Calculated properties

## GaAlAs2 (P-4m2) at a substitutional Zn doping level of 1.4×10²¹/cm³ (12.5% of Al positions), ordered alloy, periodic array of neutral dopants, at the undoped r2SCAN lattice, no spin-orbit coupling
TASK on r2SCAN geometries results
remark: the same calculation in HSE06 missed its lab check
calculated change in Eg on adding as many holes to the undoped host in jellium: 0.029 eV
hole optical mass in the jellium-doped pure host at equal carrier density: 0.507 m₀
unscreened plasma energy of the undoped host at the same hole concentration with a jellium background: 1.93 eV

## β-Ga2O3:Ta (C2/m) with [Ta] = 1.6×10²¹ cm⁻³ (4.17% of the Ga sites), periodic array of neutral dopants, site beside 6 O, at the undoped r2SCAN lattice, site symmetry m, no spin-orbit coupling
r2SCAN results
remark: the same calculation in HSE06 missed its lab check
calculated energy gap change of the dopant-free host with an equal number of excess electrons in a homogeneous neutralizing background: -0.020 eV
blue shift of the absorption edge of the undoped host at the same electron concentration in jellium: 1.356 eV
Drude effective mass of the pure host with as many conduction electrons on a homogeneous positive background: 0.483 m₀
unscreened plasma frequency of the undoped host with the same number of electrons in a jellium background: 2.13 eV

## F-43m phase of GaP with S-for-P substitution at 6.25% of the P positions (doping level 1.5×10²¹ cm⁻³), periodic array of neutral dopants, at the undoped r2SCAN lattice, no spin-orbit coupling
HSE06 on r2SCAN geometries results
remark: this method missed its lab check
calculated energy gap change of the dopant-free host with an equal number of excess electrons in a homogeneous neutralizing background: -0.061 eV

## F-43m phase of BAs with Si-for-B substitution at 3.12% of the B positions (doping level 1.1×10²¹ cm⁻³), periodic array of neutral dopants, at the undoped r2SCAN lattice, no spin-orbit coupling
TASK on r2SCAN geometries results
remark: the same calculation in HSE06 missed its lab check
calculated energy gap change of the dopant-free host with an equal number of excess electrons in a homogeneous neutralizing background: -0.020 eV
Drude effective mass of the pure host with as many conduction electrons on a homogeneous positive background: 0.347 m₀
unscreened plasma frequency of the undoped host with the same number of electrons in a jellium background: 2.13 eV

## F-43m phase of ZnTe with P-for-Te substitution at 6.25% of the Te positions (doping level 1.1×10²¹ cm⁻³), periodic array of neutral dopants, at the undoped r2SCAN+rVV10 lattice, no spin-orbit coupling
r2SCAN results
remark: the same calculation in HSE06 missed its lab check
calculated change in Eg on adding as many holes to the undoped host in jellium: 0.020 eV
absorption-edge upshift ΔE (undoped host + jellium, same hole concentration p): 0.472 eV
hole optical mass in the jellium-doped pure host at equal carrier density: 0.547 m₀
unscreened plasma energy of the undoped host at the same hole concentration with a jellium background: 1.67 eV

## Hf-substituted In2O3 (Ia-3, 1.56% of In atoms replaced, dopant density 4.8×10²⁰ cm⁻³), periodic array of neutral dopants, site beside 6 O, at the undoped r2SCAN lattice, site symmetry 2, no spin-orbit coupling
r2SCAN results
remark: the same calculation in HSE06 missed its lab check; another form is close in energy, and other methods may prefer it
calculated energy gap change of the dopant-free host with an equal number of excess electrons in a homogeneous neutralizing background: -0.009 eV
blue shift of the absorption edge of the undoped host at the same electron concentration in jellium: 0.846 eV
Drude effective mass of the pure host with as many conduction electrons on a homogeneous positive background: 0.329 m₀
unscreened plasma frequency of the undoped host with the same number of electrons in a jellium background: 1.41 eV

## Zn2SnO4 (P4122) with Zr at 3.12% of the Zn positions and a dopant density of 7.7×10^20 cm^-3, periodic array of neutral dopants, site beside 6 O, at the undoped r2SCAN lattice, site symmetry 2, no spin-orbit coupling
r2SCAN results
remark: the same calculation in HSE06 missed its lab check; another form is close in energy, and other methods may prefer it
calculated energy gap change of the dopant-free host with an equal number of excess electrons in a homogeneous neutralizing background: -0.021 eV
blue shift of the absorption edge of the undoped host at the same electron concentration in jellium: 1.361 eV
Drude effective mass of the pure host with as many conduction electrons on a homogeneous positive background: 0.469 m₀
unscreened plasma frequency of the undoped host with the same number of electrons in a jellium background: 2.13 eV

## InGaZnO4 (space group R3m) with 4% Ti substitution on the In sublattice (4.9×10²⁰ cm⁻³), crystal with Ga and Zn in separate layers, periodic array of neutral dopants, at the undoped r2SCAN lattice, no spin-orbit coupling
LAK on r2SCAN geometries results
remark: the same calculation in HSE06 missed its lab check
calculated energy gap change of the dopant-free host with an equal number of excess electrons in a homogeneous neutralizing background: 0.006 eV
blue shift of the absorption edge of the undoped host at the same electron concentration in jellium: 0.773 eV
Drude effective mass of the pure host with as many conduction electrons on a homogeneous positive background: 0.359 m₀
unscreened plasma frequency of the undoped host with the same number of electrons in a jellium background: 1.37 eV

## MgZnO2 in space group Pmc2₁ with 3.12% Mo substitution on the Mg sublattice, 6.6×10²⁰ cm⁻³, ordered alloy, periodic array of neutral dopants, at the undoped r2SCAN lattice, site symmetry 1, no spin-orbit coupling
LAK on r2SCAN geometries results
remark: the same calculation in HSE06 missed its lab check; another form is close in energy, and other methods may prefer it
calculated energy gap change of the dopant-free host with an equal number of excess electrons in a homogeneous neutralizing background: -0.004 eV
blue shift of the absorption edge of the undoped host at the same electron concentration in jellium: 0.742 eV
Drude effective mass of the pure host with as many conduction electrons on a homogeneous positive background: 0.440 m₀
unscreened plasma frequency of the undoped host with the same number of electrons in a jellium background: 1.44 eV

## 2H-MoSe2 (space group P63/mmc) with Re replacing 4.17% of the Mo atoms (6.7×10²⁰ cm⁻³), bulk layered crystal, periodic array of neutral dopants, at the undoped r2SCAN+rVV10 lattice, no spin-orbit coupling
HSE06 on r2SCAN+rVV10 geometries results
remark: this method missed its lab check
calculated energy gap change of the dopant-free host with an equal number of excess electrons in a homogeneous neutralizing background: -0.014 eV

## 2H-WSe2 (space group P63/mmc) with Cl replacing 2.08% of the Se atoms (6.7×10²⁰ cm⁻³), bulk layered crystal, periodic array of neutral dopants, at the undoped r2SCAN+rVV10 lattice, no spin-orbit coupling
r2SCAN on r2SCAN+rVV10 geometries results
remark: the same calculation in HSE06 missed its lab check
calculated energy gap change of the dopant-free host with an equal number of excess electrons in a homogeneous neutralizing background: -0.003 eV

## sulfur-doped AlP (F-43m) with a dopant concentration of 3.8×10²⁰ atoms/cm³ (1.56% of the phosphorus replaced), periodic array of neutral dopants, at the undoped r2SCAN lattice, no spin-orbit coupling
TASK on r2SCAN geometries results
remark: the same calculation in HSE06 missed its lab check
calculated energy gap change of the dopant-free host with an equal number of excess electrons in a homogeneous neutralizing background: -0.026 eV
Drude effective mass of the pure host with as many conduction electrons on a homogeneous positive background: 0.371 m₀
unscreened plasma frequency of the undoped host with the same number of electrons in a jellium background: 1.19 eV